DFT results

Task: estimate the r²SCAN result for rhombohedral Tl<sub>2</sub>BaCr<sub>2</sub>O<sub>8</sub> (space group R-3m, #166).
Answer: principal EFG component V<sub>zz</sub> at the Tl site -1.59 ×10²¹ V/m², Tl quadrupolar asymmetry parameter η<sub>Q</sub> 0.00, principal EFG component V<sub>zz</sub> at the Ba site -19.1 ×10²¹ V/m², Ba quadrupolar asymmetry parameter η<sub>Q</sub> 0.00, Ba quadrupolar coupling constant C<sub>Q</sub> (absolute value) 109 MHz and highest nuclear quadrupole resonance frequency of barium 54.6 MHz

Q: What does r²SCAN give for LaY2Ni6 (space group P6/mmm)?
A: The principal EFG component V<sub>zz</sub> at the Ni site is -2.07 ×10²¹ V/m², the Ni quadrupolar asymmetry parameter η<sub>Q</sub> is 0.88, the Ni quadrupolar coupling constant C<sub>Q</sub> (absolute value) is 8.10 MHz and the highest nuclear quadrupole resonance frequency of nickel is 4.55 MHz.

Task: estimate the r²SCAN result for CaHf2Rh3 (space group P4/mmm).
Answer: principal EFG component V<sub>zz</sub> at the Ca site -2.92 ×10²¹ V/m², Ca quadrupolar asymmetry parameter η<sub>Q</sub> 0.00, Ca quadrupolar coupling constant C<sub>Q</sub> (absolute value) 2.88 MHz, highest nuclear quadrupole resonance frequency of calcium 0.618 MHz, principal EFG component V<sub>zz</sub> at the Hf site 1.60 ×10²¹ V/m² and Hf quadrupolar asymmetry parameter η<sub>Q</sub> 0.00

Task: estimate the r²SCAN result for Li2NbO3 (space group C2/m).
Answer: principal EFG component V<sub>zz</sub> at the Nb site -2.05 ×10²¹ V/m², Nb quadrupolar asymmetry parameter η<sub>Q</sub> 0.45, Nb quadrupolar coupling constant C<sub>Q</sub> (absolute value) 15.9 MHz and highest nuclear quadrupole resonance frequency of niobium 2.60 MHz

Q: What does r²SCAN give for trigonal CaMg<sub>3</sub>Zn<sub>8</sub> (space group P3m1, #156)?
A: The principal EFG component V<sub>zz</sub> at the Ca site is -0.19 ×10²¹ V/m², the Ca quadrupolar asymmetry parameter η<sub>Q</sub> is 0.00, the Ca quadrupolar coupling constant C<sub>Q</sub> (absolute value) is 0.192 MHz and the highest nuclear quadrupole resonance frequency of calcium is 0.041 MHz.

Task: estimate the r²SCAN result for monoclinic Y<sub>3</sub>Cu<sub>4</sub>Ag<sub>2</sub> (space group C2/m, #12).
Answer: principal EFG component V<sub>zz</sub> at the Ag site 9.05 ×10²¹ V/m² and Ag quadrupolar asymmetry parameter η<sub>Q</sub> 0.52

Q: What does r²SCAN give for orthorhombic Ti<sub>6</sub>C<sub>4</sub>Sb (space group Cmcm, #63)?
A: The principal EFG component V<sub>zz</sub> at the Sb site is 9.79 ×10²¹ V/m², the Sb quadrupolar asymmetry parameter η<sub>Q</sub> is 0.36, the Sb quadrupolar coupling constant C<sub>Q</sub> (absolute value) is 129 MHz and the highest nuclear quadrupole resonance frequency of antimony is 37.6 MHz.

Task: estimate the r²SCAN+rVV10 result for C12H16FNO4 (space group P-1).
Answer: principal EFG component V<sub>zz</sub> at the N site -3.52 ×10²¹ V/m², N quadrupolar asymmetry parameter η<sub>Q</sub> 0.85, N quadrupolar coupling constant C<sub>Q</sub> (absolute value) 1.74 MHz, highest nuclear quadrupole resonance frequency of nitrogen 1.68 MHz, principal EFG component V<sub>zz</sub> at the F site 27.6 ×10²¹ V/m² and F quadrupolar asymmetry parameter η<sub>Q</sub> 0.14